{"formula": "Sc3IrSi3", "sg": "Pnma", "xc": "DFT-r2SCAN", "heat of formation [eV/atom]": -1.04}
{"formula": "La3NiGe2", "sg": "Pnma", "xc": "DFT-r2SCAN", "heat of formation [eV/atom]": -0.81}